First-principles data

## amorphous InGaZnO4 of low density (5.53 g/cm³), O atom (neighbours Ga at 1.81 Å (which has 4 O), Zn at 1.99 Å (4 O), In at 2.06 Å (4 O); 1.8 Å from the defect) at an O vacancy (charge +2; the missing O was bonded to 3 In and 1 Ga; nearest metals Ga at 2.1 Å, In at 2.4 Å, In at 2.4 Å, In at 2.6 Å and In at 3.1 Å), 1 eV broadening, energy scale calibrated to ZnO's measured peak
r2SCAN with half a core hole results
remark: not checked against measurements; a learned potential made the glass
peak cross-section of the O K-edge absorption (1st of 2 peaks): 1.20 Mb
peak cross-section of the O K-edge absorption (2nd of 2 peaks): 0.57 Mb